Simulation summary

TASK on r²SCAN geometries predicts that InGaZnO4 (R3m) with Pb on 6.25% of the Zn sites (7.7×10²⁰ cm⁻³) (crystal with Ga and Zn in separate layers, periodic array of neutral dopants, at the undoped r2SCAN lattice, site symmetry m, no spin-orbit coupling) (remark: not checked against measurements; the conduction band edge is ill-defined) has a doping-induced shift of the lowest level of the split conduction band edge of -1.502 eV, a spectral weight of the lowest sublevel of the split CBM of 19 %, a doping-induced shift of the second-lowest level of the split conduction band edge of 0.240 eV and a CB-edge spectral weight in the 2nd-lowest split level of 80 %. LAK on r²SCAN geometries predicts that a Zn atom (bonded to 5 O at 1.93 to 2.28 Å) in amorphous Ga-Zn oxide (Ga:Zn = 2:1) (defect-free, quenched sample 5) (remark: such values missed their lab check; a learned potential made the glass; the sign means little, as η is near 1) has a ⁶⁷Zn quadrupole coupling constant (C_Q) of -33.9 MHz. RPBE on rescaled rev-vdW-DF2 geometries gives Rh-doped W(100) (one substitutional dopant, site 4.6 Å below the surface) (remark: the same calculation in rev-vdW-DF2 missed its lab check on pure metals) a substitutional energy of Rh at the W site (μ_Rh and μ_W from the pure solids) of 0.70 eV. RPBE//r²SCAN+rVV10 predicts that the reaction O-W(NtBu)2(NMe2)* + OH → O-W(NtBu)2(OH)* + NMe2 (ligand's substitution by a radical; following O-H* + W(NtBu)2(NMe2)2 → O-W(NtBu)2(NMe2)* + HNMe2; the grafted W is bonded to one O of the surface) on α-cristobalite SiO2(101) with 4.9 Q3 silanols (single Si-OH) per nm² (1.63 nm² supercell) (remark: not checked against measurements; the surface has already gained unpaired spins) has an adsorption energy before reaction, E(adsorbed) − E(separated) of -0.98 eV.